We ran PBEsol on the band of the O-H stretch of weakly hydrogen-bonded OH bonded to Si (the lower in wavenumber of 2 such; one mode per cell) at the reacting site before the step O-H* + Hf(MeCp)2Me(OMe) → O-Hf(MeCp)2(OMe)* + CH4 on OH-terminated α-cristobalite SiO2(101) with 4.9 single Si-OH groups per nm² (cell area 1.6 nm²) (remark: not checked against measurements) and found that its infrared intensity per cell for polarization perpendicular to the surface is 15 km/mol. When the band of the antisymmetric C-H stretch of CH3 bonded to Si (2 modes per cell) at the reacting site after the step Ga(CH3)3(g) → Ga(CH3)2* + CH3* (at two bonded surface atoms (bare Si and bare Si)) on otherwise H-covered Si(110) (1.3 nm² cell) is calculated with PBEsol (remark: not checked against measurements; the product may have lower forms; rough, from few k-points), the in-plane infrared intensity I_x + I_y per cell is 0.5 km/mol.